{"compound": "GaO4Ta", "space_group": "No. 65", "method": "r2SCAN meta-GGA", "rms displacement at 298 K (Ga, a) [Å]": 0.061, "rms displacement at 298 K (Ga, b) [Å]": 0.077, "rms displacement at 298 K (Ga, c) [Å]": 0.055, "rms displacement at 298 K (Ta, a) [Å]": 0.051, "rms displacement at 298 K (Ta, b) [Å]": 0.090, "rms displacement at 298 K (Ta, c) [Å]": 0.056}
{"compound": "Mg2B25", "space_group": "P-4n2", "method": "r2SCAN meta-GGA", "rms displacement at 298 K (Mg, c) [Å]": 0.090, "rms displacement at 298 K (Mg, perpendicular to c) [Å]": 0.081, "rms displacement at 298 K (B, c) [Å]": 0.059, "rms displacement at 298 K (B, perpendicular to c) [Å]": 0.057}
{"compound": "Ba3CaO6Rh", "space_group": "No. 167", "method": "r2SCAN meta-GGA", "rms displacement at 298 K (Ba, c) [Å]": 0.081, "rms displacement at 298 K (Ba, perpendicular to c) [Å]": 0.080, "rms displacement at 298 K (Ca, c) [Å]": 0.070, "rms displacement at 298 K (Ca, perpendicular to c) [Å]": 0.079, "rms displacement at 298 K (Rh, c) [Å]": 0.058, "rms displacement at 298 K (Rh, perpendicular to c) [Å]": 0.062}
{"compound": "Co2(OH)3Br", "space_group": "C2/m", "method": "r2SCAN+U", "rms displacement at 298 K (H, a) [Å]": 0.179, "rms displacement at 298 K (H, b) [Å]": 0.160, "rms displacement at 298 K (H, c) [Å]": 0.173, "rms displacement at 298 K (Br, a) [Å]": 0.096, "rms displacement at 298 K (Br, b) [Å]": 0.113, "rms displacement at 298 K (Br, c) [Å]": 0.101}
{"compound": "GaLa3MnS7", "space_group": "No. 173", "method": "r2SCAN meta-GGA", "rms displacement at 298 K (S, c) [Å]": 0.098, "rms displacement at 298 K (S, perpendicular to c) [Å]": 0.093}
{"compound": "Ba4Ga2Te2S5", "space_group": "P4/mbm", "method": "r2SCAN+rVV10", "rms displacement at 298 K (Ba, c) [Å]": 0.101, "rms displacement at 298 K (Ba, perpendicular to c) [Å]": 0.103, "rms displacement at 298 K (Ga, c) [Å]": 0.087, "rms displacement at 298 K (Ga, perpendicular to c) [Å]": 0.103, "rms displacement at 298 K (Te, c) [Å]": 0.097, "rms displacement at 298 K (Te, perpendicular to c) [Å]": 0.102}
{"compound": "O4RhScZn", "space_group": "No. 74", "method": "r2SCAN meta-GGA", "rms displacement at 298 K (Zn, a) [Å]": 0.070, "rms displacement at 298 K (Zn, b) [Å]": 0.082, "rms displacement at 298 K (Zn, c) [Å]": 0.079, "rms displacement at 298 K (Sc, a) [Å]": 0.076, "rms displacement at 298 K (Sc, b) [Å]": 0.063, "rms displacement at 298 K (Sc, c) [Å]": 0.076}
{"compound": "GaAlO3", "space_group": "Pna21", "method": "r2SCAN meta-GGA", "rms displacement at 298 K (Ga, a) [Å]": 0.061, "rms displacement at 298 K (Ga, b) [Å]": 0.065, "rms displacement at 298 K (Ga, c) [Å]": 0.063, "rms displacement at 298 K (Al, a) [Å]": 0.059, "rms displacement at 298 K (Al, b) [Å]": 0.060, "rms displacement at 298 K (Al, c) [Å]": 0.062}
{"compound": "ErNaO2", "space_group": "No. 15", "method": "r2SCAN meta-GGA", "rms displacement at 298 K (Na, a) [Å]": 0.085, "rms displacement at 298 K (Na, b) [Å]": 0.088, "rms displacement at 298 K (Na, c) [Å]": 0.130, "rms displacement at 298 K (Er, a) [Å]": 0.064, "rms displacement at 298 K (Er, b) [Å]": 0.060, "rms displacement at 298 K (Er, c) [Å]": 0.060}
{"compound": "F8Ni2Pd", "space_group": "No. 12", "method": "r2SCAN+U", "rms displacement at 298 K (Ni, a) [Å]": 0.081, "rms displacement at 298 K (Ni, b) [Å]": 0.079, "rms displacement at 298 K (Ni, c) [Å]": 0.080, "rms displacement at 298 K (Pd, a) [Å]": 0.074, "rms displacement at 298 K (Pd, b) [Å]": 0.065, "rms displacement at 298 K (Pd, c) [Å]": 0.079}
{"compound": "Ag3Ca2O6Ta", "space_group": "No. 12", "method": "r2SCAN meta-GGA", "rms displacement at 298 K (Ta, a) [Å]": 0.068, "rms displacement at 298 K (Ta, b) [Å]": 0.070, "rms displacement at 298 K (Ta, c) [Å]": 0.073, "rms displacement at 298 K (O, a) [Å]": 0.092, "rms displacement at 298 K (O, b) [Å]": 0.092, "rms displacement at 298 K (O, c) [Å]": 0.083}
{"compound": "Hf3Si2", "space_group": "No. 127", "method": "r2SCAN meta-GGA", "rms displacement at 298 K (Hf, c) [Å]": 0.061, "rms displacement at 298 K (Hf, perpendicular to c) [Å]": 0.057, "rms displacement at 298 K (Si, c) [Å]": 0.065, "rms displacement at 298 K (Si, perpendicular to c) [Å]": 0.061}
{"compound": "hexagonal H3O3Tb", "method": "r2SCAN meta-GGA", "rms displacement at 298 K (Tb, c) [Å]": 0.065, "rms displacement at 298 K (Tb, perpendicular to c) [Å]": 0.079, "rms displacement at 298 K (O, c) [Å]": 0.098, "rms displacement at 298 K (O, perpendicular to c) [Å]": 0.093, "rms displacement at 298 K (H, c) [Å]": 0.239, "rms displacement at 298 K (H, perpendicular to c) [Å]": 0.155}
{"compound": "wurtzite-stannite Cu2ZnGeS4", "space_group": "Pmn21", "method": "r2SCAN meta-GGA", "rms displacement at 298 K (Ge, a) [Å]": 0.084, "rms displacement at 298 K (Ge, b) [Å]": 0.084, "rms displacement at 298 K (Ge, c) [Å]": 0.081, "rms displacement at 298 K (S, a) [Å]": 0.091, "rms displacement at 298 K (S, b) [Å]": 0.089, "rms displacement at 298 K (S, c) [Å]": 0.087}
{"compound": "Sc5Sn3", "space_group": "No. 193", "method": "r2SCAN meta-GGA", "rms displacement at 298 K (Sc, c) [Å]": 0.089, "rms displacement at 298 K (Sc, perpendicular to c) [Å]": 0.086, "rms displacement at 298 K (Sn, c) [Å]": 0.093, "rms displacement at 298 K (Sn, perpendicular to c) [Å]": 0.074}
{"compound": "CuMgO7P2", "space_group": "No. 2", "method": "r2SCAN meta-GGA", "rms displacement at 298 K (Cu, a) [Å]": 0.081, "rms displacement at 298 K (Cu, b) [Å]": 0.069, "rms displacement at 298 K (Cu, c) [Å]": 0.107, "rms displacement at 298 K (Mg, a) [Å]": 0.075, "rms displacement at 298 K (Mg, b) [Å]": 0.070, "rms displacement at 298 K (Mg, c) [Å]": 0.085}
{"compound": "GaCrV2O6", "space_group": "R3", "method": "r2SCAN+U", "rms displacement at 298 K (Ga, c) [Å]": 0.067, "rms displacement at 298 K (Ga, perpendicular to c) [Å]": 0.062, "rms displacement at 298 K (Cr, c) [Å]": 0.059, "rms displacement at 298 K (Cr, perpendicular to c) [Å]": 0.056, "rms displacement at 298 K (V, c) [Å]": 0.061, "rms displacement at 298 K (V, perpendicular to c) [Å]": 0.058}
{"compound": "Ba3O9Sb2Zn", "space_group": "No. 164", "method": "r2SCAN meta-GGA", "rms displacement at 298 K (Ba, c) [Å]": 0.073, "rms displacement at 298 K (Ba, perpendicular to c) [Å]": 0.073, "rms displacement at 298 K (Zn, c) [Å]": 0.079, "rms displacement at 298 K (Zn, perpendicular to c) [Å]": 0.078, "rms displacement at 298 K (Sb, c) [Å]": 0.051, "rms displacement at 298 K (Sb, perpendicular to c) [Å]": 0.054}
{"compound": "FO3SeTm", "space_group": "No. 14", "method": "r2SCAN meta-GGA", "rms displacement at 298 K (Tm, a) [Å]": 0.067, "rms displacement at 298 K (Tm, b) [Å]": 0.075, "rms displacement at 298 K (Tm, c) [Å]": 0.071, "rms displacement at 298 K (Se, a) [Å]": 0.067, "rms displacement at 298 K (Se, b) [Å]": 0.073, "rms displacement at 298 K (Se, c) [Å]": 0.080}
{"compound": "Mg14NiO16Zn", "space_group": "No. 47", "method": "r2SCAN+U", "rms displacement at 298 K (Mg, a) [Å]": 0.063, "rms displacement at 298 K (Mg, b) [Å]": 0.063, "rms displacement at 298 K (Mg, c) [Å]": 0.063, "rms displacement at 298 K (Zn, a) [Å]": 0.064, "rms displacement at 298 K (Zn, b) [Å]": 0.067, "rms displacement at 298 K (Zn, c) [Å]": 0.066}
{"compound": "Ge4Mn2O12Zr", "space_group": "No. 125", "method": "r2SCAN+U", "rms displacement at 298 K (O, c) [Å]": 0.081, "rms displacement at 298 K (O, perpendicular to c) [Å]": 0.081}
{"compound": "AsMn2", "space_group": "No. 129", "method": "r2SCAN meta-GGA", "rms displacement at 298 K (Mn, c) [Å]": 0.088, "rms displacement at 298 K (Mn, perpendicular to c) [Å]": 0.104, "rms displacement at 298 K (As, c) [Å]": 0.077, "rms displacement at 298 K (As, perpendicular to c) [Å]": 0.088}
{"compound": "BNa2O3Rb", "space_group": "No. 59", "method": "r2SCAN meta-GGA", "rms displacement at 298 K (B, a) [Å]": 0.092, "rms displacement at 298 K (B, b) [Å]": 0.091, "rms displacement at 298 K (B, c) [Å]": 0.093, "rms displacement at 298 K (O, a) [Å]": 0.100, "rms displacement at 298 K (O, b) [Å]": 0.136, "rms displacement at 298 K (O, c) [Å]": 0.104}
{"compound": "orthorhombic FeLaO3", "space_group": "No. 62", "method": "r2SCAN+U", "rms displacement at 298 K (O, a) [Å]": 0.086, "rms displacement at 298 K (O, b) [Å]": 0.083, "rms displacement at 298 K (O, c) [Å]": 0.081}